Computed values

Ni<sub>2</sub>Al<sub>3</sub>, (0001)-cut slab, about 10 Å thick / PBEsol / electron work function 4.08 eV
SnMnGe (100) in P4/nmm, 4.3 Å film / WC (remark: not the ground state) / electron work function 4.16 eV